Computed values

initially bare Si(100), with buckled dimers (p(2×2)), then modified (added HBr: 6.8 per nm²), recoil ejection of SiBr3(SiH) from the surface, kick along the outward normal to the group SiBr3(SiH) as a whole, which has 2 Si-Si bonds to the surface and whose Si lies 3.10 Å below the highest atom, 1.18 nm² cell at 0 K; r²SCAN (remark: Bader's method divides the host's own bonds unreliably); Bader charge of the kicked Si (before the kick) 0.55 e; mean Bader charge of the Si bonded to it (before the kick) 0.00 e